Calculated properties

triclinic AlIn2I7 (P1) by r2SCAN+rVV10 -> ΔHf -0.6 eV/atom
CuCoF6 (P2/c) by r2SCAN+U -> max. atomic moment 3.09 Bohr magnetons, Js 0.00 T, energy by which FM order is favored over the best competing order -144 meV per magnetic atom
LiMnPdAs (Cmme) by r2SCAN meta-GGA -> max. atomic moment 3.88 Bohr magnetons, Js 0.00 T, absolute DOS spin polarization at EF 0.0 %, energy by which FM order is favored over the best competing order -237 meV per magnetic atom
monoclinic NbNiN2 (C2/m) by r2SCAN+rVV10 (remark: the magnetic order is undecided) -> max. atomic moment 0.90 Bohr magnetons, Js 0.24 T, absolute DOS spin polarization at EF 98 %, energy by which FM order is favored over the best competing order 2.7 meV per magnetic atom
tetragonal zirconium oxysulfide by r2SCAN+D4 -> total magnetic moment per atom 0.0 μB/atom
monoclinic VMg2O3 (C2/m) by r2SCAN+U -> ΔHf -2.7 eV/atom
monoclinic AuRbI2 (C2/c) by r2SCAN+rVV10 -> cell volume per atom 42 Å^3/atom
KU4O9(OH)3 (R3) by r2SCAN+U -> max. atomic moment 0.95 Bohr magnetons, Js 0.00 T, energy by which FM order is favored over the best competing order -10.7 meV per magnetic atom